Crystal; Functional; Remark; Hopping diffusion barrier in the easiest direction [eV]; Barrier for exchange with a surface atom [eV]
adsorbed Ti monomer on Al(111) stretched biaxially by 3%; RPBE; not checked against measurements; 0.218; 0.214